First-principles data

crystal & space group & method & result \\
\hline
Te$_2$SeO$_7$ & Pmn2$_1$ & r²SCAN+rVV10 & hole DOS mass m$_{dh}$ 2.0 m0; VB effective density of states at 300 K 7.1e+19 cm^-3; splitting of the top two valence bands 0.41 eV \\
PdUCl$_6$ & C2/m & r²SCAN+rVV10 & hole DOS mass m$_{dh}$ 10 m0; VB effective density of states at 300 K 8.4e+20 cm^-3; E(VB) − E(VB−1) in the spin channel of the valence-band maximum 0.00 eV \\
Bi$_2$ZnO$_4$ & C2/m & r²SCAN+rVV10 & hole DOS mass m$_{dh}$ 1.5 m0; VB effective density of states at 300 K 4.7e+19 cm^-3; splitting of the top two valence bands 0.06 eV \\
Na$_2$S·5H$_2$O & Cmcm & r²SCAN+rVV10 & hole DOS mass m$_{dh}$ 10 m0; VB effective density of states at 300 K 8.4e+20 cm^-3; splitting of the top two valence bands 0.00 eV \\
CaZn$_2$Cl$_6$ & C2/m & r²SCAN+rVV10 & hole DOS mass m$_{dh}$ 5.1 m0; VB effective density of states at 300 K 2.9e+20 cm^-3; splitting of the top two valence bands 0.02 eV \\
InSiS$_3$ & C2/m & r²SCAN+rVV10 & hole DOS mass m$_{dh}$ 4.8 m0; VB effective density of states at 300 K 2.6e+20 cm^-3; splitting of the top two valence bands 0.13 eV \\
SbBO$_3$ & Cc & r²SCAN+rVV10 & hole DOS mass m$_{dh}$ 2.1 m0; VB effective density of states at 300 K 7.4e+19 cm^-3; splitting of the top two valence bands 0.73 eV \\
V$_2$O$_3$(OH)$_3$ & P$\bar{1}$ & r²SCAN+U & hole DOS mass m$_{dh}$ 8.6 m0; VB effective density of states at 300 K 6.3e+20 cm^-3; E(VB) − E(VB−1) in the spin channel of the valence-band maximum 0.03 eV; absolute energy difference between the majority- and minority-spin VBMs 0.07 eV \\
ZrSe$_2$S & P2$_1$/m & r²SCAN+rVV10 & hole DOS mass m$_{dh}$ 1.2 m0; VB effective density of states at 300 K 3.5e+19 cm^-3; splitting of the top two valence bands 0.17 eV \\
Sn3WO6 & C2/c & r²SCAN+rVV10 & hole DOS mass m$_{dh}$ 7.8 m0; VB effective density of states at 300 K 5.4e+20 cm^-3; splitting of the top two valence bands 0.00 eV \\
C$_6$H$_{13}$N$_3$O$_{11}$P$_2$Zn$_2$ & P$\bar{1}$ & r²SCAN+rVV10 & hole DOS mass m$_{dh}$ 14 m0; VB effective density of states at 300 K 1.3e+21 cm^-3; splitting of the top two valence bands 0.00 eV \\
MgCd$_2$Br$_6$ & C2/m & r²SCAN+rVV10 & hole DOS mass m$_{dh}$ 4.9 m0; VB effective density of states at 300 K 2.7e+20 cm^-3; splitting of the top two valence bands 0.00 eV \\
NaBiSnS3 & P21/m & r²SCAN+rVV10 & hole DOS mass m$_{dh}$ 2.3 m0; VB effective density of states at 300 K 8.6e+19 cm^-3; splitting of the top two valence bands 0.14 eV \\
niobium oxytrifluoride & Cmcm & r²SCAN+rVV10 & hole DOS mass m$_{dh}$ 3.2 m0; VB effective density of states at 300 K 1.5e+20 cm^-3; splitting of the top two valence bands 0.40 eV \\
Na(H$_2$)(SH) & Pmc2$_1$ & r²SCAN+rVV10 & hole DOS mass m$_{dh}$ 6.4 m0; VB effective density of states at 300 K 4.1e+20 cm^-3; splitting of the top two valence bands 0.00 eV \\
GeTaF7 & P21/m & r²SCAN+rVV10 & hole DOS mass m$_{dh}$ 11 m0; VB effective density of states at 300 K 8.9e+20 cm^-3; splitting of the top two valence bands 0.00 eV \\
GeTeSe & P1 & r²SCAN+rVV10 & hole DOS mass m$_{dh}$ 2.6 m0; VB effective density of states at 300 K 1.1e+20 cm^-3; splitting of the top two valence bands 0.47 eV \\
Pd$_2$AuF$_{11}$ & Ibam & r²SCAN+rVV10 & hole DOS mass m$_{dh}$ 9.5 m0; VB effective density of states at 300 K 7.3e+20 cm^-3; splitting of the top two valence bands 0.00 eV \\
zirconium triselenide & Cmcm & r²SCAN+rVV10 & hole DOS mass m$_{dh}$ 1.3 m0; VB effective density of states at 300 K 3.9e+19 cm^-3; splitting of the top two valence bands 0.00 eV \\
LuSeBr & Pmmn & r²SCAN+rVV10 & hole DOS mass m$_{dh}$ 1.6 m0; VB effective density of states at 300 K 4.8e+19 cm^-3; splitting of the top two valence bands 0.11 eV \\
DyBiBr$_6$ & C2 & r²SCAN+rVV10 & hole DOS mass m$_{dh}$ 4.7 m0; VB effective density of states at 300 K 2.6e+20 cm^-3; splitting of the top two valence bands 0.19 eV \\
YbBrCl2 & C2/m & r²SCAN+rVV10 & hole DOS mass m$_{dh}$ 2.5 m0; VB effective density of states at 300 K 9.8e+19 cm^-3; E(VB) − E(VB−1) in the spin channel of the valence-band maximum 0.02 eV \\
Mn$_4$GeS$_8$ & F222 & DFT (r2SCAN) & hole DOS mass m$_{dh}$ 4.2 m0; VB effective density of states at 300 K 2.1e+20 cm^-3; E(VB) − E(VB−1) in the spin channel of the valence-band maximum 0.51 eV \\
metatelluric acid & Pc & r²SCAN+rVV10 & hole DOS mass m$_{dh}$ 2.6 m0; VB effective density of states at 300 K 1.1e+20 cm^-3; splitting of the top two valence bands 0.47 eV \\